Calculated properties

Na2AuCoO4 (space group Pm), at 4 GPa by DFT (PBEsol) -> maximum first-shell bond length around gold 1.979 Å, ΔV/V0 -9.547 %
UAu2 (space group Cmmm) by DFT (PBEsol) -> maximum first-shell bond length around gold 3.136 Å
AuAl (space group P2_1/m), +0.5% [001] uniaxial strain by r2SCAN meta-GGA -> maximum first-shell bond length around gold 3.323 Å
AuCu5 (space group Pmmn), -1.5% uniaxial strain along [001] by r2SCAN meta-GGA -> maximum first-shell bond length around gold 2.645 Å, mean lateral strain ε_lat 0.504 %
AuIn2 (space group Pnma), -3% (001) biaxial strain by r2SCAN meta-GGA -> maximum first-shell bond length around gold 3.386 Å, strain perpendicular to the (001) plane 4.822 %
Y2Au3Si (space group Pmm2), +1.5% (100) biaxial strain by r2SCAN meta-GGA -> maximum first-shell bond length around gold 3.536 Å, strain perpendicular to the (100) plane -1.453 %
Mg2Au3Ag4 (space group C2/m), 10 GPa by r2SCAN meta-GGA -> maximum first-shell bond length around gold 2.906 Å, ΔV/V0 -7.361 %
La2Pd2Au3 (space group C2/m), -0.75% (010) biaxial strain by r2SCAN meta-GGA -> maximum first-shell bond length around gold 3.308 Å, strain perpendicular to the (010) plane 1.004 %
EuAu (space group Cmcm), +0.8% (001) biaxial strain by DFT (PBEsol) -> maximum first-shell bond length around gold 3.193 Å, strain perpendicular to the (001) plane -0.896 %
Ag5Au2 (space group C2/m), -1% (100) biaxial strain by r2SCAN meta-GGA -> maximum first-shell bond length around gold 2.940 Å, strain perpendicular to the (100) plane 1.409 %
Au8In2Bi (space group P-1), -1.6% (100) biaxial strain by r2SCAN meta-GGA -> maximum first-shell bond length around gold 3.402 Å
YAu2Zn5 (space group Immm), -0.75% biaxial strain in the (001) plane by r2SCAN meta-GGA -> maximum first-shell bond length around gold 2.682 Å, strain perpendicular to the (001) plane 0.714 %
CrAu2 (space group Pnma), 6 GPa by DFT (PBEsol) -> maximum first-shell bond length around gold 2.855 Å, ΔV/V0 -3.558 %
VAu2 (space group Cmcm), -1.5% uniaxial strain along [100] by DFT (PBEsol) -> maximum first-shell bond length around gold 2.795 Å, mean lateral strain ε_lat 0.549 %
Au6Mn5 (space group Immm), 16 GPa by DFT (PBEsol) -> maximum first-shell bond length around gold 2.784 Å, ΔV/V0 -9.228 %